Relaxed structures from a DFT study of Al on Zr's site near the interface of amorphous ZrO2 on amorphous Al2O3

They can include metastable forms and reference structures, such as a clean host or a free molecule. Learned potentials proposed many of the starting structures, and made any amorphous part.

A periodic cell (Al53O158Zr39, charge +1), relaxed in HSE06:
250
Lattice="11 0 0 0 11 0 0 0 23.5601" pbc="T T T"
O 0.725 4.47 0.081
Zr 0.032 6.49 0.17
Zr 1.145 9.442 0.277
Zr 4.628 2.208 0.438
O 2.35 0.111 0.471
O 9.618 3.034 0.492
O 3.886 5.337 0.495
O 6.948 7.137 0.504
Zr 8.106 1.764 0.775
O 9.841 8.046 1.018
Zr 7.939 8.797 1.021
Zr 4.417 9.974 1.014
O 8.457 10.87 1.333
O 1.34 7.615 1.424
O 4.329 7.705 1.442
O 0.862 1.869 1.585
O 7.482 4.921 1.562
O 6.211 9.701 1.763
Zr 5.46 5.723 1.898
O 4.337 1.004 1.988
O 5.022 3.623 2.046
Zr 0.014 3.716 2.098
O 10.247 5.668 2.06
O 0.59 9.931 2.174
O 6.983 1.624 2.598
O 3.192 9.782 2.644
Zr 2.044 0.562 2.705
O 1.702 4.212 2.923
Zr 10.709 8.103 2.887
O 8.488 8.937 3.074
Zr 8.416 5.319 3.342
Zr 3.081 7.84 3.267
Zr 7.38 10.717 3.294
O 4.028 6.057 3.381
O 6.774 6.644 3.354
O 9.552 3.512 3.548
Zr 5.207 2.373 3.63
O 1.348 6.945 3.902
O 3.328 1.581 4.103
O 8.963 0.553 4.239
O 7.04 3.924 4.202
O 9.552 6.934 4.263
O 0.981 0.729 4.37
Zr 2.729 4.806 4.461
O 6.205 9.621 4.545
O 0.143 8.988 4.728
O 4.521 3.918 4.822
Zr 8.384 2.422 4.935
Zr 7.608 7.904 4.876
O 3.63 8.315 5.116
O 6.428 1.548 5.196
O 1.751 3.351 5.55
Zr 10.425 10.733 5.481
O 7.71 5.979 5.726
Zr 0.373 7.161 5.744
O 8.759 9.324 5.771
Zr 2.346 1.377 5.907
Zr 6.142 4.668 6.039
O 10.08 1.795 6.143
O 2.02 5.895 6.109
Zr 4.887 9.401 6.211
O 4.195 0.389 6.397
O 10.49 5.489 6.455
O 8.003 3.479 6.62
O 6.558 8.274 6.643
O 1.313 10.825 6.62
O 4.522 5.734 7.086
Zr 0.936 4.152 7.231
O 5.243 3.235 7.283
Zr 5.864 1.325 7.365
O 1.158 8.069 7.377
O 7.834 0.706 7.469
O 10.017 10.429 7.548
Zr 8.814 5.285 7.683
Zr 7.965 9.492 7.656
O 1.812 2.323 7.836
Zr 3.022 6.89 7.827
Zr 9.515 1.697 8.045
O 8.988 7.431 8.045
O 3.795 8.774 7.986
O 5.918 10.288 8.015
O 6.86 5.216 8.102
O 10.21 3.626 8.187
Zr 0.843 9.907 8.352
O 1.722 5.418 8.563
Zr 5.219 4.511 8.918
O 4.472 1.246 9.111
O 6.712 2.431 9.3
O 2.319 10.821 9.417
O 10.802 0.908 9.45
Zr 4.349 10.174 9.54
O 8.1 2.675 9.586
O 3.479 3.647 9.633
O 4.244 6.16 9.632
O 8.438 9.515 9.649
Zr 2.267 1.935 9.803
O 9.132 5.418 9.769
Zr 9.468 7.547 10.048
O 0.061 8.963 9.984
O 2.294 7.335 10.19
O 5.677 8.62 10.271
Zr 2.396 5.234 10.49
O 1.233 3.641 10.662
Al 8.897 3.956 10.769
Zr 5.432 1.984 11.019
O 5.654 4.12 10.976
O 5.685 10.998 10.977
Zr 4.362 7.474 11.243
Zr 7.217 9.705 11.239
Zr 10.255 0.582 11.384
O 10.876 6.865 11.377
O 3.346 9.212 11.35
O 3.534 1.765 11.509
O 9.945 2.747 11.545
O 8.221 7.837 11.553
Zr 1.286 8.552 11.641
O 8.242 0.456 11.818
O 1.116 1.366 11.765
Al 0.586 3.181 12.234
O 8.084 4.567 12.182
Al 6.365 4.904 12.332
O 3.145 5.982 12.275
O 6.011 6.636 12.31
O 10.887 9.934 12.396
O 6.386 2.166 12.827
Al 2.58 1.25 12.945
Al 10.71 6.345 13.051
Al 7.457 7.4 13.15
O 0.282 4.695 13.183
O 6.984 9.174 13.212
Al 8.106 1.448 13.369
O 1.133 7.425 13.409
O 1.912 2.882 13.515
O 2.033 10.559 13.521
O 9.923 0.913 13.664
O 8.993 6.41 13.732
O 4.165 0.727 13.823
Al 2.745 6.603 13.935
O 6.524 4.636 14.076
Al 8.323 4.628 14.12
O 3.626 8.233 14.056
Al 0.295 10.697 14.111
Al 5.589 1.595 14.325
O 8.691 2.901 14.29
Al 3.545 10.082 14.431
O 7.037 0.563 14.614
O 4.321 5.906 14.724
Al 1.409 3.992 14.861
O 6.728 7.322 14.914
Al 6.836 9.81 14.85
Al 10.175 2.134 15.093
O 0.748 1.156 15.234
Al 4.92 7.595 15.184
O 1.881 5.708 15.27
Al 5.331 4.637 15.351
O 5.175 9.574 15.429
O 10.691 9.655 15.399
O 5.187 2.827 15.557
O 10.774 3.791 15.593
O 8.148 9.194 15.853
O 8.371 5.192 15.963
O 3.038 10.771 15.992
Al 8.162 7.311 16.057
O 2.353 3.131 16.166
Al 2.14 1.285 16.271
O 9.44 1.208 16.395
O 9.934 7.074 16.366
Al 10.156 5.165 16.641
Al 9.262 10.408 16.561
Al 0.001 8.456 16.668
O 4.337 7.445 16.837
Al 2.113 6.181 16.998
O 5.792 4.905 17.078
Al 4.336 10.274 17.183
Al 5.439 2.393 17.324
O 1.578 7.891 17.309
O 5.257 0.723 17.484
Al 7.575 4.678 17.526
O 7.171 2.859 17.558
O 0.598 5.509 17.602
Al 8.422 1.651 17.732
O 7.356 7.109 17.669
O 10.32 9.697 17.814
O 7.987 10.963 17.832
O 2.421 1.512 17.968
Al 2.478 3.348 17.961
O 3.111 5.17 18.048
Al 5.619 7.609 17.99
O 9.474 4.345 18.11
O 5.529 9.33 18.219
O 2.957 10.031 18.412
O 4.32 3.157 18.56
Al 4.813 4.968 18.617
Al 2.103 8.616 18.857
Al 6.869 10.21 18.905
O 1.107 3.533 19.136
O 9.099 2.009 19.291
Al 0.068 5.036 19.276
O 7.555 5.105 19.288
O 5.27 6.559 19.336
Al 8.014 6.926 19.446
Al 10.653 10.341 19.427
Al 2.64 0.468 19.455
O 9.742 6.782 19.676
O 7.668 8.81 19.667
O 0.815 0.587 19.756
Al 8.741 3.785 19.753
O 0.641 8.934 19.822
O 2.99 7.88 20.178
O 6.665 0.378 20.286
O 1.077 6.173 20.276
Al 0.942 2.273 20.363
O 5.274 4.389 20.414
O 2.693 1.969 20.477
Al 3.911 3.187 20.584
Al 10.989 7.522 20.629
O 9.406 10.732 20.579
Al 8.235 1.226 20.687
O 10.181 4.17 20.729
O 3.704 10.61 20.773
O 7.76 2.963 21
Al 2.666 6.28 21.038
Al 5.752 6.019 21.094
O 7.263 6.948 21.158
Al 3.947 8.863 21.334
Al 5.239 0.259 21.442
O 2.942 4.509 21.366
Al 7.216 8.679 21.36
O 5.003 2.191 21.601
O 5.633 9.339 21.661
Al 6.33 3.405 21.809
O 4.37 6.91 21.873
O 0.421 2.37 22.074
O 0.089 8.04 22.335
Al 9.468 10.586 22.334
O 8.44 0.995 22.47
Al 10.325 3.81 22.527
O 6.415 5.013 22.506
O 8.334 9.25 22.594
O 2.034 6.369 22.773
O 9.402 5.46 22.924
O 3.164 8.852 23.044
O 0.039 10.897 23.019
Al 2.515 4.521 23.14
O 5.107 0.321 23.228
Al 1.278 1.494 23.423
O 2.769 2.749 23.445
O 6.55 2.673 23.493
Al 7.731 5.651 23.478
Al 3.553 7.048 23.511

A periodic cell (Al53O158Zr39, net moment 1 μB), relaxed in HSE06:
250
Lattice="11 0 0 0 11 0 0 0 23.5601" pbc="T T T"
O 0.687 4.449 0.077
Zr 10.99 6.488 0.11
Al 3.246 7.089 0.091
Zr 1.085 9.428 0.311
Zr 4.607 2.218 0.436
O 2.324 0.1 0.529
O 9.611 3.018 0.498
O 7.043 7.179 0.507
O 3.703 5.381 0.559
Zr 8.1 1.767 0.809
Zr 4.401 9.957 0.986
O 9.992 8.133 1.111
Zr 8.022 8.805 1.116
O 1.501 7.544 1.154
O 4.338 7.729 1.43
O 8.467 10.892 1.415
O 0.852 1.87 1.622
O 7.464 4.926 1.59
O 6.212 9.728 1.707
Zr 5.41 5.723 1.831
O 4.353 1.036 1.995
O 5.003 3.644 1.992
Zr 10.979 3.73 2.112
O 10.336 5.721 2.062
O 0.728 9.81 2.26
O 7.009 1.686 2.636
Zr 2.062 0.542 2.725
O 3.322 9.828 2.725
O 1.653 4.205 2.969
Zr 10.962 7.887 2.971
O 8.326 8.977 3.173
O 6.735 6.667 3.313
Zr 7.247 10.752 3.294
Zr 8.322 5.296 3.426
O 4.18 6.077 3.445
Zr 3.348 7.918 3.409
O 9.473 3.481 3.53
Zr 5.141 2.414 3.636
O 1.681 6.954 3.61
O 3.281 1.54 4.115
O 9.524 6.907 4.216
O 6.957 3.917 4.27
O 8.817 0.406 4.418
O 0.94 0.717 4.382
Zr 2.608 4.999 4.452
O 6.07 9.593 4.529
O 4.372 3.9 4.729
Zr 7.501 7.924 4.836
O 0.165 8.87 4.759
Zr 8.321 2.371 4.975
O 6.347 1.516 5.183
O 3.526 8.318 5.392
Zr 10.488 10.703 5.453
O 1.786 3.465 5.593
O 7.647 5.979 5.621
Zr 2.289 1.452 5.937
Zr 5.859 4.837 5.949
O 8.959 8.92 5.947
O 1.573 6.074 5.957
O 10.067 1.806 6.097
Zr 10.563 7.343 6.187
Zr 4.857 9.547 6.308
O 4.111 0.5 6.442
O 10.272 5.315 6.359
O 4.258 5.96 6.498
O 8.007 3.32 6.74
O 6.554 8.396 6.656
O 1.266 10.894 6.697
O 5.106 3.386 7.201
Zr 0.9 4.282 7.21
Zr 2.823 7.116 7.277
Zr 5.778 1.49 7.433
O 0.957 8.236 7.403
O 7.757 0.763 7.464
O 9.916 10.532 7.503
Zr 7.907 9.679 7.627
Zr 8.678 5.101 7.655
O 1.742 2.379 7.857
O 6.643 5.375 7.878
O 9.376 7.166 7.926
Zr 9.481 1.754 8.024
O 3.739 8.838 7.994
O 5.855 10.382 8.007
O 10.245 3.658 8.231
O 1.82 5.638 8.43
Zr 0.711 10.029 8.476
O 4.295 1.204 9.104
Zr 5.327 4.448 9.057
O 6.391 2.547 9.202
O 10.73 0.841 9.466
O 3.506 3.723 9.501
O 8.392 9.322 9.503
Zr 4.312 10.159 9.583
O 2.233 10.775 9.578
O 8.805 5.335 9.72
O 4.369 6.155 9.735
Zr 2.355 1.993 9.78
O 8.419 2.514 9.813
Zr 9.564 7.366 10.04
O 0.11 8.858 10.065
O 5.719 8.608 10.288
Zr 2.465 5.367 10.393
O 2.366 7.439 10.527
O 1.373 3.71 10.675
O 5.822 0.005 10.831
Al 8.952 3.935 10.822
Zr 5.532 1.96 10.996
O 5.669 4.084 11.077
O 10.782 6.375 11.209
Zr 7.29 9.656 11.195
Zr 4.433 7.465 11.309
Zr 10.255 0.738 11.428
O 3.536 9.361 11.432
O 3.629 1.814 11.512
O 8.37 7.837 11.569
O 1.201 1.406 11.749
O 10.091 2.842 11.677
Zr 1.494 8.864 11.709
O 8.273 0.409 11.859
O 8.121 4.523 12.243
Al 0.763 3.245 12.25
O 3.263 5.848 12.281
O 6.112 6.627 12.328
Al 6.403 4.891 12.389
O 10.883 10.049 12.386
Al 2.652 1.263 12.911
O 6.427 2.12 12.857
Al 10.772 6.294 12.952
Al 7.558 7.387 13.144
O 1.167 7.449 13.215
O 7.025 9.151 13.18
O 0.455 4.707 13.279
Al 8.1 1.412 13.426
O 2.053 10.492 13.452
O 2.015 2.861 13.554
O 9.903 0.918 13.726
O 9.074 6.375 13.729
O 4.186 0.687 13.809
Al 2.77 6.549 13.861
O 3.652 8.191 14
O 6.557 4.627 14.125
Al 8.357 4.609 14.148
Al 0.29 10.713 14.109
Al 5.598 1.565 14.336
O 8.675 2.879 14.36
Al 3.577 10.049 14.406
O 7.034 0.519 14.654
O 4.349 5.888 14.736
Al 1.428 4.021 14.849
Al 6.852 9.754 14.833
O 6.769 7.337 14.917
Al 10.184 2.134 15.121
O 0.778 1.149 15.215
Al 4.937 7.565 15.175
O 1.907 5.756 15.256
Al 5.339 4.614 15.365
O 5.178 9.534 15.402
O 10.716 9.649 15.398
O 5.183 2.809 15.557
O 10.788 3.788 15.599
O 8.168 9.19 15.862
O 8.391 5.2 15.988
O 3.045 10.755 15.956
Al 8.169 7.315 16.098
O 2.363 3.148 16.169
Al 2.171 1.293 16.252
O 9.479 1.2 16.444
O 9.939 7.078 16.398
Al 10.177 5.168 16.642
Al 9.27 10.403 16.573
Al 0.012 8.456 16.674
O 4.338 7.441 16.834
Al 2.155 6.192 16.989
O 5.808 4.885 17.09
Al 4.337 10.269 17.171
Al 5.445 2.39 17.322
O 1.587 7.89 17.309
O 5.245 0.724 17.444
O 7.183 2.838 17.543
Al 7.594 4.646 17.524
O 0.638 5.488 17.574
O 7.338 7.133 17.694
Al 8.424 1.628 17.756
O 10.328 9.693 17.82
O 7.993 10.94 17.862
O 2.454 1.509 17.953
Al 2.496 3.35 17.959
O 3.144 5.166 18.048
Al 5.602 7.617 18.009
O 9.513 4.338 18.125
O 5.538 9.341 18.219
O 2.956 10.029 18.388
O 4.348 3.154 18.586
Al 4.846 4.967 18.641
Al 2.106 8.615 18.855
Al 6.886 10.181 18.95
O 1.128 3.512 19.134
Al 0.09 5.007 19.242
O 9.065 2.019 19.32
O 7.559 5.082 19.27
Al 2.652 0.458 19.444
O 5.271 6.565 19.363
Al 10.657 10.342 19.434
Al 7.97 6.907 19.479
O 0.823 0.59 19.741
O 9.7 6.789 19.673
O 7.636 8.784 19.746
Al 8.756 3.797 19.775
O 0.647 8.938 19.82
O 1.083 6.193 20.181
O 3.005 7.875 20.155
O 6.658 0.38 20.3
Al 0.965 2.264 20.375
O 2.713 1.951 20.473
O 5.298 4.401 20.45
Al 3.931 3.175 20.575
Al 10.971 7.513 20.59
O 9.405 10.741 20.583
Al 8.219 1.239 20.724
O 10.211 4.174 20.728
O 3.707 10.582 20.759
Al 2.657 6.271 21.001
O 7.79 3.003 21.066
Al 5.668 6.037 21.184
O 7.224 6.896 21.205
O 2.944 4.489 21.334
Al 5.225 0.244 21.446
Al 3.93 8.822 21.37
Al 7.201 8.632 21.453
O 5.02 2.19 21.594
O 5.617 9.32 21.709
Al 6.327 3.42 21.845
O 4.279 6.915 21.931
O 0.414 2.349 22.075
O 10.987 8.033 22.289
Al 9.457 10.575 22.335
O 8.415 0.972 22.495
Al 10.308 3.785 22.528
O 6.308 5.018 22.62
O 1.92 6.311 22.648
O 8.34 9.243 22.647
O 9.355 5.419 22.918
O 3.083 8.876 23.037
Al 2.459 4.509 23.104
O 0.003 10.914 23.058
O 5.057 0.328 23.22
O 2.743 2.738 23.428
Al 1.252 1.488 23.459
O 6.545 2.651 23.505
Al 7.71 5.644 23.507

A periodic cell (Al53O158Zr39, net moment 1 μB), relaxed in HSE06:
250
Lattice="11 0 0 0 11 0 0 0 23.5601" pbc="T T T"
Al 7.719 5.669 0.001
O 0.691 4.487 0.14
Al 3.271 7.117 0.087
Zr 0.015 6.533 0.163
Zr 4.612 2.248 0.449
Zr 1.089 9.447 0.393
O 9.591 3.064 0.519
O 7.087 7.219 0.541
O 2.288 0.131 0.576
O 3.723 5.395 0.552
Zr 8.102 1.774 0.808
Zr 4.457 9.97 1.022
O 10.081 8.243 1.067
Zr 8.041 8.873 1.066
O 1.64 7.537 1.265
O 4.359 7.753 1.423
O 8.54 10.917 1.405
O 7.42 4.966 1.638
O 0.84 1.918 1.672
O 6.284 9.776 1.728
Zr 5.345 5.765 1.897
O 4.33 1.067 2.002
O 4.995 3.66 2.018
Zr 10.973 3.78 2.148
O 10.256 5.826 2.113
O 0.767 9.768 2.382
O 6.953 1.625 2.581
O 3.329 9.856 2.684
Zr 2.088 0.572 2.76
O 1.585 4.253 3.081
Zr 10.687 7.964 3.057
O 8.457 8.908 3.112
Zr 2.996 7.918 3.241
O 3.929 6.128 3.372
O 6.612 6.636 3.428
Zr 7.364 10.762 3.368
Zr 8.271 5.297 3.466
Zr 5.17 2.398 3.632
O 9.462 3.546 3.553
O 1.318 6.978 3.875
O 3.302 1.564 4.135
O 9.005 0.601 4.225
O 6.943 3.874 4.28
O 0.993 0.67 4.45
O 9.426 6.919 4.37
O 6.11 9.584 4.494
Zr 2.616 4.993 4.56
O 4.389 3.949 4.691
Zr 7.498 7.926 4.876
O 10.984 8.88 4.931
Zr 8.347 2.411 4.991
O 6.456 1.424 5.129
O 3.483 8.431 5.119
Zr 10.416 10.737 5.512
O 1.865 3.397 5.67
O 7.635 5.905 5.651
O 8.589 9.466 5.719
Zr 5.813 4.873 5.948
Zr 2.3 1.371 5.958
Zr 10.933 7.138 6.117
O 10.099 1.804 6.185
O 1.685 5.963 6.189
Zr 4.799 9.452 6.159
O 10.342 5.149 6.295
O 4.122 0.426 6.368
O 4.237 6.004 6.499
O 6.508 8.291 6.644
O 8.048 3.296 6.771
O 1.269 10.818 6.774
O 5.109 3.317 7.145
Zr 0.895 4.151 7.273
Zr 5.738 1.411 7.466
O 1.127 8.12 7.479
O 7.748 0.776 7.604
Zr 8.65 5.135 7.551
Zr 7.821 9.68 7.579
O 9.903 10.44 7.557
Zr 2.905 6.957 7.699
O 9.491 7.199 7.703
O 1.664 2.271 7.911
O 6.596 5.319 7.854
O 5.834 10.335 7.947
O 3.789 8.771 7.974
Zr 9.474 1.736 8.083
O 10.201 3.689 8.345
Zr 0.682 9.912 8.469
O 1.683 5.483 8.587
O 4.135 1.047 9.005
Zr 5.368 4.281 9.024
O 6.266 2.414 9.247
O 10.75 0.788 9.505
O 3.507 3.62 9.484
O 4.314 6.086 9.507
O 8.391 9.199 9.455
Zr 4.315 10.081 9.545
O 8.636 5.503 9.578
O 8.753 2.877 9.739
Zr 2.329 1.881 9.809
O 2.156 10.546 9.751
Zr 9.483 7.349 9.923
O 0.108 8.626 10.062
O 5.796 8.56 10.211
O 2.424 7.38 10.32
Zr 2.518 5.238 10.425
O 1.409 3.627 10.7
O 5.817 10.959 10.78
Al 9.291 4.317 10.885
Zr 5.55 1.911 11.073
O 5.598 4.066 11.098
O 10.438 5.866 11.175
Zr 4.505 7.379 11.154
Zr 7.333 9.651 11.158
O 3.632 9.216 11.439
Zr 10.268 0.864 11.455
O 3.644 1.723 11.504
O 8.447 7.853 11.572
Zr 1.553 8.907 11.575
O 8.255 0.49 11.78
O 1.238 1.412 11.806
O 10.168 2.926 11.835
O 8.143 4.539 12.218
O 3.317 5.903 12.238
Al 0.853 3.241 12.318
O 6.15 6.614 12.265
O 10.941 10.106 12.292
Al 6.435 4.869 12.356
Al 2.688 1.247 12.949
O 6.435 2.127 12.899
Al 10.747 6.229 12.88
O 1.119 7.416 12.965
Al 7.582 7.382 13.113
O 7.056 9.158 13.139
O 0.616 4.752 13.294
Al 8.103 1.413 13.432
O 2.086 10.485 13.442
O 2.125 2.878 13.586
O 9.874 0.878 13.739
O 9.094 6.362 13.731
O 4.221 0.668 13.822
Al 2.767 6.567 13.825
O 6.567 4.632 14.105
Al 8.36 4.609 14.141
O 3.556 8.194 14.108
Al 0.309 10.704 14.063
Al 5.616 1.547 14.38
O 8.677 2.878 14.368
Al 3.575 10.036 14.434
O 7.051 0.495 14.652
O 4.363 5.884 14.702
Al 6.86 9.719 14.812
Al 1.473 4.064 14.865
O 6.771 7.367 14.891
Al 10.199 2.145 15.103
O 0.802 1.173 15.161
Al 4.912 7.563 15.181
O 1.925 5.82 15.257
Al 5.352 4.617 15.352
O 5.184 9.523 15.392
O 10.751 9.653 15.373
O 5.197 2.811 15.571
O 10.803 3.815 15.566
O 8.19 9.196 15.85
O 8.398 5.217 15.983
O 3.059 10.796 15.967
Al 8.18 7.322 16.084
O 2.368 3.182 16.19
Al 2.166 1.328 16.251
O 9.522 1.223 16.45
O 9.95 7.096 16.401
Al 10.198 5.191 16.634
Al 9.279 10.427 16.557
Al 0.025 8.476 16.672
O 4.327 7.407 16.843
Al 2.195 6.236 16.997
O 5.81 4.889 17.086
Al 4.326 10.312 17.195
Al 5.463 2.418 17.343
O 1.594 7.921 17.329
O 5.268 0.745 17.475
O 7.205 2.862 17.544
Al 7.601 4.675 17.523
O 0.666 5.507 17.565
O 7.336 7.144 17.677
Al 8.454 1.659 17.752
O 10.344 9.728 17.805
O 7.999 10.975 17.838
O 2.45 1.535 17.956
Al 2.497 3.379 17.98
Al 5.601 7.63 18.004
O 9.533 4.375 18.129
O 3.15 5.183 18.069
O 5.527 9.355 18.197
O 2.95 10.061 18.404
O 4.359 3.172 18.601
Al 4.853 4.988 18.649
Al 2.102 8.645 18.877
Al 6.868 10.229 18.915
O 1.124 3.538 19.151
Al 0.1 5.039 19.24
O 9.083 2.049 19.32
O 7.567 5.11 19.268
O 5.276 6.589 19.364
Al 10.661 10.373 19.428
Al 2.647 0.493 19.46
Al 7.976 6.942 19.468
O 9.704 6.827 19.682
O 7.631 8.829 19.704
O 0.823 0.623 19.758
Al 8.765 3.827 19.781
O 0.638 8.968 19.831
O 1.091 6.222 20.185
O 3.003 7.912 20.178
O 6.658 0.406 20.292
Al 0.961 2.298 20.402
O 2.711 1.988 20.482
O 5.295 4.436 20.465
Al 3.933 3.207 20.592
Al 10.978 7.537 20.611
O 9.414 10.777 20.578
Al 8.22 1.266 20.717
O 10.21 4.211 20.751
O 3.71 10.621 20.768
Al 2.659 6.3 21.019
O 7.783 3.023 21.051
Al 5.684 6.074 21.189
O 7.225 6.953 21.181
O 2.939 4.515 21.354
Al 7.206 8.687 21.411
Al 3.925 8.866 21.391
Al 5.229 0.28 21.456
O 5.024 2.221 21.605
O 5.621 9.355 21.714
Al 6.336 3.455 21.853
O 4.285 6.942 21.941
O 0.413 2.389 22.109
O 0.032 8.039 22.314
Al 9.482 10.614 22.329
O 8.424 1.001 22.489
Al 10.308 3.83 22.559
O 6.357 5.061 22.607
O 8.362 9.275 22.604
O 1.921 6.333 22.674
O 9.38 5.474 22.969
Al 2.461 4.532 23.125
O 3.083 8.913 23.055
O 0.016 10.925 23.089
O 5.058 0.356 23.233
Al 1.24 1.519 23.503
O 6.55 2.689 23.51
O 2.738 2.763 23.453
